{"formula": "2H-tungsten diselenide", "sg": "P63/mmc, no. 194", "case": "complex of a Cl-for-Se substitution and an O-for-Se substitution, 2H polytype, at the measured lattice, charge +1, C3v symmetry, atom: the defect's O, with 3 W as neighbours", "xc": "DFT-r2SCAN", "highest single-atom vibrational wavenumber with all other atoms frozen [1/cm]": 500, "single-atom vibrational frequency along the axis of intermediate stiffness with all other atoms frozen [1/cm]": 496, "lowest vibrational wavenumber from the single-atom partial Hessian (all other atoms frozen) [1/cm]": 494}
{"formula": "beta-silicon carbide", "case": "complex of a B-for-C substitution and a P-for-Si substitution, 3C polytype, charge 0, C3v symmetry, atom: the defect's B, with 1 P and 3 Si as neighbours", "xc": "PBEsol at r2SCAN's lattice", "highest single-atom vibrational wavenumber with all other atoms frozen [1/cm]": 810}
{"formula": "cuprite copper(I) oxide", "case": "complex of a N-for-O substitution and a H interstitial, charge 0, Cs symmetry, atom: the defect's H, with 1 N and 2 Cu as neighbours", "xc": "DFT-r2SCAN", "remark": "the structure may be metastable in r2SCAN", "highest single-atom vibrational wavenumber with all other atoms frozen [1/cm]": 2887, "single-atom vibrational frequency along the axis of intermediate stiffness with all other atoms frozen [1/cm]": 872, "lowest vibrational wavenumber from the single-atom partial Hessian (all other atoms frozen) [1/cm]": 732}
{"formula": "HfZrO4", "sg": "Pc", "case": "N on O's site next to Ti on Hf's site, polar orthorhombic phase, Hf and Zr in alternate (001) planes, charge +1, at a 3-fold site of O, C1 symmetry, atom: the defect's N, with 1 O, 1 Ti, 1 Hf and 1 Zr as neighbours", "xc": "DFT-r2SCAN", "highest single-atom vibrational wavenumber with all other atoms frozen [1/cm]": 675, "single-atom vibrational frequency along the axis of intermediate stiffness with all other atoms frozen [1/cm]": 535, "lowest vibrational wavenumber from the single-atom partial Hessian (all other atoms frozen) [1/cm]": 413}
{"formula": "zinc-blende GaAs", "sg": "F-43m", "case": "B on Ga's site next to interstitial H, charge +1, Cs symmetry, atom: the defect's H, with 1 As and 1 Ga as neighbours", "xc": "DFT-r2SCAN", "remark": "the structure may be metastable in r2SCAN", "highest single-atom vibrational wavenumber with all other atoms frozen [1/cm]": 2004, "single-atom vibrational frequency along the axis of intermediate stiffness with all other atoms frozen [1/cm]": 566, "lowest vibrational wavenumber from the single-atom partial Hessian (all other atoms frozen) [1/cm]": 400}
{"formula": "hexagonal lanthana", "sg": "P-3m1, no. 164", "case": "complex of a H interstitial and an O self-interstitial, charge -1, at a 6-fold site of O, C2h symmetry, atom: the defect's H, with 2 O and 6 La as neighbours", "xc": "DFT-r2SCAN", "remark": "the structure may be metastable in r2SCAN", "highest single-atom vibrational wavenumber with all other atoms frozen [1/cm]": 1265, "single-atom vibrational frequency along the axis of intermediate stiffness with all other atoms frozen [1/cm]": 1234, "lowest vibrational wavenumber from the single-atom partial Hessian (all other atoms frozen) [1/cm]": 1053}
{"formula": "AlN (aluminum nitride)", "case": "complex of a Ga-for-Al substitution and a H interstitial, charge -1, Cs symmetry, atom: the defect's H, with 3 Al as neighbours", "xc": "DFT-r2SCAN", "highest single-atom vibrational wavenumber with all other atoms frozen [1/cm]": 1685, "single-atom vibrational frequency along the axis of intermediate stiffness with all other atoms frozen [1/cm]": 1679, "lowest vibrational wavenumber from the single-atom partial Hessian (all other atoms frozen) [1/cm]": 1358}
{"formula": "GaN (gallium nitride)", "case": "complex of a Fe-for-Ga substitution and a N self-interstitial, charge 0, Cs symmetry, atom: the defect's N, with 1 N, 1 Fe and 1 Ga as neighbours", "xc": "DFT-r2SCAN", "highest single-atom vibrational wavenumber with all other atoms frozen [1/cm]": 1038, "single-atom vibrational frequency along the axis of intermediate stiffness with all other atoms frozen [1/cm]": 727, "lowest vibrational wavenumber from the single-atom partial Hessian (all other atoms frozen) [1/cm]": 233}